We ran PBEsol on Ge3SSeTe (Cm) and found that its a is 7.048 angstrom, its lattice parameter b is 3.957 angstrom, its lattice constant c is 9.614 angstrom, its crystal density is 5.655 g/cm^3, its average distance from each atom to its closest neighbor is 2.618 angstrom and its β angle of the conventional unit cell is 90.98 °.
When Pt-site Zn (Zn_Pt) in CrIrPt₂ (P4/mmm, No. 123) (1 in 16) is calculated with r2SCAN, the a is 3.847 angstrom, the lattice constant c is 3.886 angstrom, the ⟨d⟩ from the doped site to its 12 NNs is 2.714 angstrom and the atomic volume change ΔΩ/Ω0 is -0.231 %.
We ran r2SCAN on Ni₂AgCuIn₈ (P422, No. 89) and found that its a is 6.644 angstrom, its lattice constant c is 5.334 angstrom, its crystal density is 8.513 g/cm^3, its average distance from each atom to its closest neighbor is 2.697 angstrom and its smallest interatomic separation is 2.667 angstrom.
We ran r2SCAN+D3(BJ) on β-ZnC₂O₄ and found that its a is 5.338 angstrom, its lattice parameter b is 5.042 angstrom and its lattice constant c is 6.096 angstrom.
When LaAl₃O₆ (C2/c, No. 15) is calculated with HSE06, the a is 10.82 angstrom, the lattice parameter b is 8.894 angstrom, the lattice constant c is 6.216 angstrom, the crystal density is 4.012 g/cm^3, the average distance from each atom to its closest neighbor is 1.804 angstrom and the β angle of the conventional unit cell is 119.1 °.
We ran r2SCAN on Ba-site Y (Y_Ba) in BaCu₂O₂ (I4₁/amd, No. 141) (1 in 6) and found that its a is 5.743 angstrom, its lattice constant c is 9.683 angstrom, its ⟨d⟩ from the doped site to its 6 NNs is 2.331 angstrom and its atomic volume change ΔΩ/Ω0 is -3.047 %.
We ran PBEsol on Li-site Hg (Hg_Li) (7-fold site) in Li₃CeSb₂ (P3̄m1, No. 164) (1 in 27) and found that its a is 4.550 angstrom, its lattice constant c is 7.245 angstrom, its ⟨d⟩ from the doped site to its 7 NNs is 2.946 angstrom and its atomic volume change ΔΩ/Ω0 is 0.617 %.
When Sb₄Te₃ (R3̄m, No. 166) is calculated with r2SCAN, the a is 4.316 angstrom, the lattice constant c is 43.40 angstrom, the crystal density is 6.190 g/cm^3, the average distance from each atom to its closest neighbor is 3.009 angstrom and the smallest interatomic separation is 2.922 angstrom. In the lab, it shows a = 4.26, c = 41.55 Å (laitakarite type).
We ran r2SCAN on Ca2RhNiGe2 (P-4m2) and found that its a is 4.177 angstrom and its lattice constant c is 6.771 angstrom.
We ran r2SCAN on Rh₃Al (Pmmn, No. 59) and found that its a is 4.378 angstrom, its lattice parameter b is 5.438 angstrom, its lattice constant c is 4.611 angstrom, its crystal density is 10.16 g/cm^3, its average distance from each atom to its closest neighbor is 2.660 angstrom and its avg. distance from Al to its 12 NNs is 2.686 angstrom. In the lab, Rh3Al (phase not stated) shows a density of 10.089 g/cm³ (X-ray).
We ran HSE06 on MgZn₃S₂Te₂ (Pmm2, No. 25) and found that its a is 4.134 angstrom, its lattice parameter b is 4.167 angstrom, its lattice constant c is 11.61 angstrom, its crystal density is 4.480 g/cm^3, its average distance from each atom to its closest neighbor is 2.495 angstrom and its avg. distance from S to its 4 NNs is 2.426 angstrom.
When W₃MoS₇Te (P3m1, No. 156) is calculated with r2SCAN+D3(BJ), the a is 3.209 angstrom and the lattice constant c is 25.23 angstrom.
When Zn substituting for Pd (next to 2 Pd, 6 Ru and 4 Ta) in Ta2Ru3Pd3 (Pmmm) (1 in 12) is calculated with r2SCAN, the a is 3.912 angstrom, the lattice parameter b is 4.013 angstrom, the lattice constant c is 7.513 angstrom, the ⟨d⟩ from the doped site to its 12 NNs is 2.749 angstrom and the atomic volume change ΔΩ/Ω0 is -0.156 %.
We ran PBEsol on Nb-site Ti (Ti_Nb) in NbFeIr₂ (P4/mmm, No. 123) (1 in 8) and found that its a is 3.831 angstrom, its lattice constant c is 3.756 angstrom, its ⟨d⟩ from the doped site to its 12 NNs is 2.681 angstrom and its atomic volume change ΔΩ/Ω0 is -0.340 %.
We ran r2SCAN on O-site N (N_O) (site 1 of 3) in Ruddlesden-Popper Sr₃Fe₂O₇ (1 in 28) and found that its a is 3.833 angstrom, its lattice constant c is 20.01 angstrom, its ⟨d⟩ from the doped site to its 2 NNs is 1.858 angstrom and its atomic volume change ΔΩ/Ω0 is -0.371 %.
We ran r2SCAN on Te-site Bi (Bi_Te) in Cd₃ZnSe₂Te₂ (Amm2, No. 38) (1 in 8) and found that its a is 4.380 angstrom, its lattice parameter b is 8.772 angstrom, its lattice constant c is 12.66 angstrom, its ⟨d⟩ from the doped site to its 4 NNs is 2.804 angstrom and its atomic volume change ΔΩ/Ω0 is 0.414 %.
We ran PBEsol on Cl substituting for O (3-fold site) in EuTaO4 (C2/c) (1 in 16) and found that its a is 7.131 angstrom, its lattice parameter b is 11.32 angstrom, its lattice constant c is 5.129 angstrom, its mean distance between the dopant and the closest atom is 2.439 angstrom and its atomic volume change ΔΩ/Ω0 is 5.984 %.
We ran r2SCAN on Nb-site Zr (Zr_Nb) in Sr₂NbO₄ (I4/mmm, No. 139) (1 in 5) and found that its a is 4.039 angstrom, its lattice constant c is 12.67 angstrom, its ⟨d⟩ from the doped site to its 6 NNs is 2.074 angstrom and its atomic volume change ΔΩ/Ω0 is 1.196 %.
When InGa₅N₅Sb (P3m1, No. 156) is calculated with r2SCAN, the a is 3.234 angstrom and the lattice constant c is 19.75 angstrom.
When ZrTa₂SiC₄ (P3m1, No. 156) is calculated with PBEsol, the a is 3.341 angstrom, the lattice constant c is 11.12 angstrom, the crystal density is 8.175 g/cm^3, the average distance from each atom to its closest neighbor is 2.005 angstrom and the smallest interatomic separation is 1.912 angstrom.
We ran r2SCAN on Cd substituting for Al (site 2 of 2) in NbNiAl2 (I-4m2) (5.56% Cd) and found that its a is 3.804 angstrom, its lattice constant c is 8.108 angstrom, its ⟨d⟩ from the doped site to its 12 NNs is 2.805 angstrom and its atomic volume change ΔΩ/Ω0 is 0.971 %.
When MnCo2Al (P4/mmm) is calculated with r2SCAN, the a is 3.991 angstrom and the lattice constant c is 2.852 angstrom.
When Al-site Pb (Pb_Al) in Ti₂Co₄GaAl (P4/mmm, No. 123) (1 in 4) is calculated with r2SCAN, the a is 4.133 angstrom, the lattice constant c is 5.843 angstrom, the ⟨d⟩ from the doped site to its 8 NNs is 2.623 angstrom and the atomic volume change ΔΩ/Ω0 is 2.522 %.
We ran r2SCAN on Cu₂SiO₃ (Cmc2₁, No. 36) and found that its a is 10.84 angstrom, its lattice parameter b is 5.224 angstrom and its lattice constant c is 5.052 angstrom.